Simulation summary

NaLiZnSe2 (110) (space group C2/m) (7.6 Å film) was studied in SevenNet-l3i5 (machine-learned potential), where its surface energy σ equals 0.46 J m-2.
Within r2SCAN-L, a neutral silicon vacancy defect (Vac_Si) (site 1 of 3) in La2Ir3PdSi4 (space group P-4m2) (30-atom cell) is found to have a DOS within ~0.4 eV of EF of 0.657 states/eV per atom.
Sc4IrCu2Zn (10-10) (space group R-3m) (4.0 Å film) was studied in DFT-r2SCAN, where its DOS within ~0.2 eV of EF equals 0.926 states/eV per atom.
Within DFT-r2SCAN, Ba2CuO2F2 (space group I4/mmm) is found to have a DOS within ~0.4 eV of EF of 0.113 states/eV per atom.
Within DFT-HSE06, selenium incorporated on the phosphorus sublattice (Se_P) (8-fold site) in Zr3Pd4P4 (space group Immm) (1 in 12) is found to have a DOS within ~0.4 eV of EF of 0.292 states/eV per atom.
Within HSE06+D3(BJ), Cl substituting for Te (site 4 of 4) in HfSnS2Te2 (space group P3m1) (1 in 12) is found to have a DOS within ~0.4 eV of EF of 0.241 states/eV per atom.
potassium hexafluorogermanate (space group P-3m1) was studied in DFT-PBEsol, where its cell length a equals 5.624 Å and its lattice parameter c equals 4.645 Å. As measured, it has a = 5.62, c = 4.65 Å (X-ray diffraction).
Sr3Au2Sn2 (001) (space group C2/m) (22.7 Å film) was studied in r2SCAN+D3(BJ)-ATM, where its DOS within ~0.2 eV of EF equals 0.647 states/eV per atom.
Within DFT (LDA), a slab cut parallel to the (0001) plane of BaSn3 (about 8 Å thick) is found to have a DOS within ~0.2 eV of EF of 0.685 states/eV per atom.
Within DFT-r2SCAN, indium incorporated on the zinc sublattice (In_Zn) in RuZn6 (space group Fm-3m) (1 in 24) is found to have a DOS within ~0.4 eV of EF of 0.349 states/eV per atom.
HfFe2Ni3 (space group Imm2) was studied in DFT-PBEsol, where its magnetization M equals 0.87 μB per atom.
Within DFT-PBEsol, Al6PAs5 (100) (space group C2) (6.0 Å film) is found to have a surface energy σ of 0.87 J m-2.
Within LDA+U, hafnium incorporated on the calcium sublattice (Hf_Ca) in calcium fluoride (space group Fm-3m) (1 in 8) is found to have a total magnetic moment per cell of 1.926 μ_B and a largest on-site spin moment of 1.126 μ_B.
Within vdW-DF, potassium incorporated on the lanthanum sublattice (K_La) (3-fold site) in La7Pt2Te2 (space group Imm2) (1 in 21) is found to have a DOS within ~0.4 eV of EF of 1.092 states/eV per atom.
TiIr2Ga (100) (space group I4/mmm) (8.1 Å film) was studied in DFT-r2SCAN (remark: doubtful), where its DOS within ~0.2 eV of EF equals 0.611 states/eV per atom.
Within DFT-HSE06, La4Al3FeC4N4 (space group I-42m) is found to have a magnetization M of 0.13 μB per atom.
Within HSE06+D3(BJ), a 2D sheet of Hf2VS4Se2 (space group C2/m) (1 layer) (remark: doubtful) is found to have a conduction band minimum below the vacuum level of 5.62 eV.
Within SevenNet-l3i5 (machine-learned potential), a neutral boron interstitial (B_i) in Sc2Pd2Ag (space group P4/mbm) (30-atom cell, from the pure elements) is found to have a defect formation enthalpy ΔHf of 0.79 eV.
Within DFT-PBEsol, Ca3Ag2 (space group P4/mbm) is found to have a lowest q = 0 optical phonon frequency ν_opt (minus sign if imaginary) of 66.39 cm-1.
A neutral Pt vacancy in PtAlO4 (space group I41md) (24-atom cell) was studied in DFT-r2SCAN, where its mean outward NN displacement Δr around the defect equals 0.110 Å and its largest displacement of a host atom equals 0.240 Å.
KMo3Te3 (space group P63/m) was studied in PET-OMat-S (machine-learned potential), where its G_Hill equals 16.16 GPa, its E_VRH equals 39.97 GPa, its elastic constant C11 equals 29.37 GPa, its elastic constant C12 equals 10.55 GPa, its elastic constant C13 equals 9.52 GPa and its elastic constant C33 equals 163.3 GPa.
A neutral gold vacancy defect (Vac_Au) (next to 4 Au and 4 Sn) in Ca3Au9Sn2 (space group C2/m) (28-atom cell) was studied in DFT-r2SCAN, where its DOS within ~0.4 eV of EF equals 0.358 states/eV per atom.
Mg3Au2In (110) (space group P4/mmm) (9.4 Å film) was studied in DFT-HSE06 (remark: doubtful: it includes the strain energy of another functional's geometry), where its surface energy σ equals 0.76 J m-2.
CeC3O6H3 (space group R3m) was studied in DFT-r2SCAN, where its DOS within ~0.4 eV of EF equals 0.221 states/eV per atom, its spin polarisation in the vicinity of the Fermi level equals 100 % and its largest on-site spin moment equals 0.965 μ_B.